Calculated properties

pyrite-type CdS2 in Pa-3
functional: HSE06
calculated E_g^dir: 2.45 eV
calculated electronic band gap E_g with SOC included: 2.19 eV
mass per unit volume: 4.58 g/cm3
energy relative to the most stable decomposition products: 86 meV atom⁻¹

moganite (SiO2) in C2/c
functional: r2SCAN+rVV10
E_form: -3.05 eV/atom
lab value: SiO2 (low-quartz, P3121): formation enthalpy = -910.6 kJ/mol (298 K)

Ti₄N₅ in I4/m
functional: PBEsol
K_0: 250 GPa

LuCaNaF₆ in P3
functional: an estimate of Ce³⁺'s light (r2SCAN+U ΔSCF and a learned potential's force constants, scaled to measurement)
estimated Ce³⁺ 5d→4f emission energy: 4.78 eV

ScInSe3 in R3m
functional: HSE06
calculated E_g^dir: 1.80 eV

Zn₂SrN₂ in P3̄m1
functional: r2SCAN
volume: 13.4 Å^3/atom

olivine-type ZnEr₂S₄, Er-site Ba (Ba_Er)
functional: the study of a defect (r2SCAN, against HSE06's band edges)
energy of formation of the defect with the Fermi energy at the gap centre, in the growth limit that favours it: 1.09 eV
E_form (lowest-energy defect site, midgap E_F, growth conditions favouring the defect): 1.09 eV

Rb3Br2Cl in P4/mmm
functional: r2SCAN+rVV10
K_0: 21 GPa

WBi₅Ag₁₈Se₁₈ in P1
functional: r2SCAN
largest atom-resolved magnetic moment: 1.60 μ_B
magnetisation μ_0M: 0.00 T
energetic preference for ferromagnetism over the lowest-lying alternative ordering: -21 meV per magnetic atom

In₅Mg₂(100) surface in C2/c
functional: r2SCAN
E_surf: 0.44 J m-2

ReMo₈Sc₁₅O₄₈ in Fmm2
functional: HSEsol
E_form: -2.89 eV/atom

palladium selenate (PdSeO₄) in C2/c
functional: r2SCAN
volume: 15.4 Å^3/atom

AlRu₄Ge₃ in P4/mmm
functional: r2SCAN
K_0: 231 GPa

delta′-dititanium nitride(100) surface in I4₁/amd
functional: r2SCAN+rVV10
WF: 3.36 eV

ScBi₃S₆ in R3̄, vacant Bi site (Va_Bi)
functional: the study of a defect (r2SCAN+rVV10, against HSE06's band edges)
energy of formation of the defect with the Fermi energy at the gap centre, in the growth limit that favours it: 1.16 eV

HfTaC2 in R-3m, (10-14) surface, sites: 1
functional: RPA, on RPBE's structures
E_ads(O) from the RPA: 0.09 eV

Ni₃YP₂ in Pmmn
functional: r2SCAN
mass per unit volume: 6.79 g/cm3
energy relative to the most stable decomposition products: -1 meV atom⁻¹
cohesive energy: 5.14 eV/atom
total DOS at the Fermi energy: 0.55 per eV per atom

VTa₂C₃ in P3̄m1
functional: r2SCAN
E_form: -0.61 eV/atom

Mg2CdTe3 in Cc, (010) surface
functional: r2SCAN
ΔE_ads of undissociated H₂ at the r²SCAN level: -0.09 eV

WNb₆Ta₂ in P1̄
functional: r2SCAN
shear elastic modulus: 42 GPa
Young's modulus of elasticity: 118 GPa

HfZr3 in P6/mmm, (11-20) surface
functional: r2SCAN
E_surf: 1.93 J m-2

InBa₃As₃(100) surface in Pnma
functional: r2SCAN
E_surf: 0.33 J m-2

Cd2UO5 in C2/c, neutral O vacancy, O-rich
functional: r2SCAN
ΔE_f: 3.49 eV

SnIn₂ZnAs₄ in I4̄2m
functional: the study of doping limits (r2SCAN, against HSE06's band edges)
p-type dopability limit above the valence band edge: 0.07 eV
E_CBM − E_pin for n-type doping: -0.43 eV

CdK₃B₅O₁₀ in P2₁/c
functional: r2SCAN
E_form: -2.41 eV/atom

PZT 50/50 (Pb₂ZrTiO₆) in P4mm
functional: r2SCAN
volume: 13.8 Å^3/atom

Sn₂Te₅ in C2/m
functional: HSE06
calculated E_g: 0.74 eV

ZrSc₄Zn₃Ag₈F₂₈ in P1
functional: r2SCAN
volume: 14.0 Å^3/atom

Th2S3-type titanium(III) oxide
functional: the study of doping limits (r2SCAN+rVV10, against HSE06's band edges)
E_CBM − E_pin for n-type doping: -0.87 eV
p-type dopability limit above the valence band edge: -1.35 eV

CoFe₄ in C2/m
functional: r2SCAN
shear elastic modulus: 86 GPa
Young's modulus of elasticity: 223 GPa

MoInO₄ in Cmmm
functional: r2SCAN
shear elastic modulus: 87 GPa
Young's modulus of elasticity: 229 GPa

Al₂Cu₂Te₃S(110) surface in C2
functional: r2SCAN+rVV10
remark: from the mean of two faces 0.4 eV apart
depth of the conduction band minimum below the vacuum level in semilocal DFT: 3.70 eV
semilocal IP: 5.11 eV